## C3TiW2Zr (space group Cm)
PET-OMat-S (machine-learned potential) results
remark: without LO-TO splitting
maximum zone-center phonon frequency (no LO-TO splitting): 707 cm-1

## Ni5RuSi6 (space group Pmm2)
r²SCAN results
remark: without LO-TO splitting
maximum zone-center phonon frequency (no LO-TO splitting): 433 cm-1

## Mn2CoGe (space group P4/mmm), +3% biaxial strain in the (001) plane
DFT-LDA results
N(E) within ~0.2 eV of EF: 0.955 states/eV per atom
Fermi-surface average of vF: 1.885 10⁵ m/s
spin polarization ratio near the Fermi energy: -9.79 %
largest local magnetic moment (spin contribution): 2.631 μB

## C2Hf3NbSi2 (space group P3m1), +1.5% uniaxial strain along [1-100]
GGA-PBEsol results
mean atomic volume: 14.9 Å3/atom

## CLaNbSi2V (space group P4/mmm), at 5 GPa
r²SCAN results
N(E) within ~0.4 eV of EF: 0.521 states/eV per atom

## ScPt5As (space group P4/mmm)
MACE-MPA-0 (machine-learned potential) results
VRH shear modulus G: 64.94 GPa
Hill-averaged Young's modulus: 175.1 GPa
single-crystal elastic constant C11: 259.3 GPa
single-crystal elastic constant C12: 167.7 GPa
single-crystal elastic constant C13: 149.5 GPa
single-crystal elastic constant C33: 274.2 GPa

## Fe3Ni (space group Pm-3n)
PET-OMat-S (machine-learned potential) results
heat of formation: 0.05 eV/atom

## As3CdCsO6 (space group R3)
GGA-PBEsol results
CBM effective mass: 0.89 m₀

## Na2SbScTe4 (space group P2/m)
r²SCAN results
computed Eg (direct): 1.352 eV

## MnV4 (space group I4/m)
PET-OMat-S (machine-learned potential) results
heat of formation: -0.14 eV/atom

## zinc metastannate (space group R32)
GGA-PBEsol results
incompressibility: 171 GPa

## Ca3LaSe4 (space group Cmmm), -0.75% uniaxial strain along [010]
GGA-PBEsol results
N(E) within ~0.2 eV of EF: 0.261 states/eV per atom
total energy per atom referenced to zero strain: 0.694 meV atom⁻¹
uniaxial stress (tension positive): -1.019 GPa